Simulation summary

PtZrS4 (P2/m) by r2SCAN → mean electron effective mass 0.43 m_e
TaGa (Cmmm), -1.5% uniaxial strain along [010] by LDA → volume 16 Å³/atom
Fe3Li2TeO8 (P63mc), +3% biaxial strain in the (0001) plane by MACE-MPA-0 (machine-learned potential) → energy relative to the unstrained cell 12.69 meV/atom, mean in-plane stress, positive in tension 5.878 GPa
InCu2Ag (F-43m), at 8 GPa by WC → volume 15 Å³/atom